Simulation summary

When a Zn atom (bonded to 4 O at 1.97 to 2.07 Å) in a-InGaZnO<sub>4</sub> obtained at a quenching rate of 3 K ps⁻¹ (quenched structure 8, no defects) is calculated with HSE06 on r2SCAN geometries (remark: such values missed their lab check; a learned potential made the glass), the quadrupole coupling C_Q of ⁶⁷Zn is 25.0 MHz.